an adatom of Cu on free-standing monolayer 1T-SnS2 / HSE06 (remark: depends on the cell's size; a charge is only barely stable; such values missed their lab check) / trap level Et − Ev (0/-): 2.43 eV / trap depth Ec − Et (0/-): 0.09 eV / (0/-1) charge transition level relative to the vacuum level: -5.01 eV
an O vacancy near the interface of amorphous Al2O3 on amorphous InGaZnO4, 1.6 Å into the amorphous InGaZnO4 from interface 2, total charge 0, reaction: the O vacancy + H2 → 2 H on its cations / r2SCAN (remark: one path at one site in one model; not checked against measurements) / forward activation energy: 1.19 eV / reverse reaction barrier: 0.94 eV / ΔE_rxn: 0.25 eV
polar Pca2₁ Hf₀.₅Zr₀.₅O₂ containing La on 6.25% of cation sites together with compensating O-site vacancies on 1.56% of O sites, stress-free, one quasi-random Hf15Zr15La2O63 cell, uniform polarization reversal through the tetragonal structure / r2SCAN+rVV10 (remark: the tetragonal structure is distorted) / average anion displacement during polarization switching, measured against the cations: 0.522 Å / mean effective charge of an anion over its switching displacement: -1.96 e
SiFN(CH₃)₂* dissociation to N(CH₃)₂* + SiF* over the Ru/Si-terminated CsCl-type RuSi(110) slab / r2SCAN+rVV10//rev-vdW-DF2 (remark: the same calculation in rev-vdW-DF2 missed its lab check) / forward activation barrier from the adsorbed reactant: 1.10 eV
BF₃ on Ru(0001) / optB88-vdW//rev-vdW-DF2 (remark: the same calculation in rev-vdW-DF2 missed its lab check) / adsorption energy ΔE_ads (exothermic negative): -0.27 eV / formation energy relative to HF(g), BH₃(g) and H₂(g): -4.50 eV
monoclinic HfO₂ (P2₁/c, no. 14), carbon atom occupying an oxygen lattice site next to a silicon atom occupying a hafnium lattice site, charge +3, spin 1/2, on the O site with 3 Hf at a mean 2.08 Å, about C1 symmetry, nucleus: O with 1 C at 1.33 Å and 2 Hf at 2.11 to 2.32 Å, 1.33 Å from the atom with the most spin / PBEsol on HSE06 geometries / isotropic ¹⁷O HFCC: -8.99 MHz / ¹⁷O anisotropic hfi parameter (A∥ − a)/2: -21.2 MHz / ¹⁷O CQ: -6.84 MHz / local spin population from Voronoi analysis: 0.131 electrons
interstitial F in amorphous In-Ga-Zn oxide (In:Ga:Zn = 4:2:3), at a site where it rests at charge -1 as a fluoride ion, with F bonded to Zn at 2.00 Å, In at 2.24 Å, In at 2.25 Å, Fermi level at the conduction band minimum, against ½F2 / HSE06 (remark: a learned potential made the glass; not checked against measurements; one site in one model) / formation energy in charge state -1: -2.80 eV
InGaZnO4 (P2/m), Hf on In's site next to a vacancy of Zn, Ga and Zn ordered in rows, charge 0, spin 1/2, on the In site with 6 O at a mean 2.19 Å, about C1 symmetry, nucleus: Zn with 4 O at 1.97 to 1.99 Å, 1.99 Å from the atom with the most spin / HSE06 (remark: this charge is never the stable one; the isotropic part lacks core polarization) / a_iso(⁶⁷Zn): -15.7 MHz / axial component (A∥ − A_iso)/2 of the ⁶⁷Zn hyperfine tensor: -1.14 MHz
beta-Ga2O3 (C2/m), N on O's site next to interstitial H, in its lowest form at each charge / r2SCAN (remark: not checked against measurements) / defect relaxation volume for q = 0: 3.1 Å³ / strain derivative of the formation energy in charge state 0 under tensile biaxial strain in the (001) plane: -31 meV/% / dE_f/dε (uniaxial stress ∥ [100], tensile ε > 0, q = 0): 5 meV/%
reaction tmeda* → CH3N(CH3)CH2CHN(CH3)CH3* + H* on Ni(111), tmeda: tetramethylethylenediamine / harmonic transition-state theory on optB88-vdW//rev-vdW-DF2 (remark: the same calculation in rev-vdW-DF2 missed its lab check on barriers) / decadic logarithm of the forward rate coefficient in s⁻¹ at 200 °C: 8.9 / decadic logarithm of the forward rate coefficient in s⁻¹ at 300 °C: 9.8 / decadic logarithm of the forward rate coefficient in s⁻¹ at 400 °C: 10.5 / log10 kb (s⁻¹ per site, unit coverages) at 300 °C: 7.7 / log₁₀ of the surface reaction probability per collision from the gas phase at 300 °C: 0.0
*ScBr₃ + *AlCl₂ → *AlBrCl₂ + *ScBr₂ on the mixed Al/Sc-terminated Al₃Sc(111) surface / optB88-vdW//rev-vdW-DF2 (remark: the same calculation in rev-vdW-DF2 missed its lab check; the barrier may be too low, as DFT didn't follow the whole path; the top lies below the separated reactants or products) / Ea relative to separately adsorbed reactants: 0.59 eV
methyl-functionalized amorphous SiO₂ (model of SiOCH) with 2.8 Si-CH₃/nm² and 1.4 OH/nm², reaction [C4H9O3P]H* + Ru(EtCp)(dmpd) → [C4H9O3P]Ru(EtCp)* + Hdmpd (Ru(EtCp)(dmpd) = (2,4-dimethylpentadienyl)(ethylcyclopentadienyl)ruthenium) at a full inhibitor layer of butylphosphonic acid (bound by BuPO3H2 + OH* → PC4H10O3* + H2O; 0.7 per nm²), 1.45 nm² cell, gas at 10 Pa / transition-state theory on HSE06-D3(BJ)//r2SCAN+rVV10 (remark: not checked against measurements; one patch of a glass that a learned potential made; the slab may have a lower form; with estimated vibrations) / EA (Arrhenius) for volatile product desorption at 250 °C: 0.71 eV / log10 of the desorption rate constant of the gaseous product in s⁻¹ at 250 °C: 12.9
amorphous Ga-Zn oxide (Ga:Zn = 5:1), Ga atom (bonded to 4 O; 2.34 Å from the defect) at interstitial H (charge +1; as a hydroxyl; nearest metals Ga at 2.3 Å, Ga at 2.4 Å, Zn at 2.4 Å, Ga at 2.7 Å and Ga at 2.8 Å) / r2SCAN (remark: such values missed their lab check; a learned potential made the glass) / ⁷¹Ga C_Q: -13.6 MHz / quadrupolar asymmetry parameter ηQ: 0.40
amorphous In-Zn oxide (In:Zn = 2:1), H atom (neighbours In at 1.91 Å (which has 3 O), Zn at 1.99 Å (4 O), Zn at 2.07 Å (4 O); nearest O at 2.47 and 2.48 Å) at an O vacancy holding one H (charge 0; as H on metal; the missing O was bonded to 3 In; nearest metals In at 2.0 Å, In at 2.0 Å, In at 2.7 Å, In at 3.4 Å and In at 3.5 Å) / HSE06 on r2SCAN geometries (remark: a learned potential made the glass; it may ionize in a larger cell; this form is never the stable one in HSE06) / site-projected s spin magnetisation (PAW sphere): 0.012 electrons
O_i in a-In-Zn-O (In:Zn = 1:3), at a site where it rests at charge 0 as a peroxide ion, with O bonded to Zn at 1.98 Å, In at 2.13 Å, and O bonded to Zn at 1.95 Å, Zn at 2.16 Å, Zn at 2.19 Å / DD-PBE0 (remark: a learned potential made the glass; not checked against measurements, and a related check on crystals missed; a single hole may be bound too weakly; one site in one model) / defect correlation energy U_eff: -0.30 eV
O-deficient, Ca-doped monoclinic Hf₀.₅Zr₀.₅O₂ (P21/c), 6.25% of cation sites holding Ca and 3.12% of O sites empty for charge neutrality, clamped to the polar phase's (001) plane at 0% biaxial strain, in its own lowest orientation, one quasi-random Hf15Zr15Ca2O62 cell / LDA (remark: not checked against measurements) / calculated energy gap (counting any defect levels): 3.72 eV